Computed values

Ti13Si3 (Pmm2), neutral Ti vacancy (site 7 of 9), 32-atom cell, Si-rich by DFT-HSE06 (remark: doubtful: it includes the strain energy of another functional's geometry) => defect formation energy 1.24 eV
ordered Cd0.625Hg0.375Te (P-4, No. 81), neutral cadmium vacancy (site 2 of 4), pure-element reservoirs, 32-atom supercell by MS0 (remark: doubtful: it includes the strain energy of another functional's geometry) => defect formation energy 2.59 eV
SnGe6Si (Amm2), neutral Ge-on-Si antisite, 32-atom cell, from the pure elements by PET-OMat-S (machine-learned potential) => defect formation energy -0.09 eV
ordered In0.625Ga0.375As (Pm, No. 6), neutral arsenic vacancy (site 5 of 8), pure-element reservoirs, 32-atom supercell by DFT (LDA) (remark: doubtful: it includes the strain energy of another functional's geometry) => defect formation energy 2.66 eV
Pb5Sn3S8 (Pmm2, No. 25), neutral sulfur vacancy (site 2 of 6), pure-element reservoirs, 32-atom supercell by DFT-HSE06 (remark: doubtful: it includes the strain energy of another functional's geometry) => defect formation energy 1.75 eV
hexagonal Pm2O3, neutral oxygen interstitial, Pm-rich limit, 30-atom supercell by DFT-r2SCAN => defect formation energy 7.33 eV
Pt5Cu4 (P1, No. 1), neutral platinum vacancy (site 5 of 5), Pt-rich limit, 36-atom supercell by DFT-PBEsol => defect formation energy 1.61 eV
Rh3PtGa2 (P2/m, No. 10), neutral platinum vacancy, pure-element reservoirs, 24-atom supercell by r²SCAN+rVV10 (remark: doubtful: it includes the strain energy of another functional's geometry) => defect formation energy 1.94 eV